DFT results

At the PBEsol+DMFT level, Co1 Ni7 (space group I4/mmm) shows a calculated energy band gap of 0.00 eV.
At the HSE level, MgC2 (space group P42/mnm) (-1.5% biaxial strain in the (100) plane) shows a calculated energy band gap of 3.74 eV.
According to HSE, Mo7Co6 (space group R-3m) (+4.5% uniaxial strain along [1-100], other dimensions held) has a calculated energy band gap of 0.00 eV.
Experimentally, unstrained MgSiO3 (enstatite, Pbca) has a band gap of 8.8 eV (300 K, normal-incidence specular reflectance). At the HSE level, MgSiO3 post-perovskite (-1% biaxial strain in the (001) plane) shows a calculated energy band gap of 7.32 eV.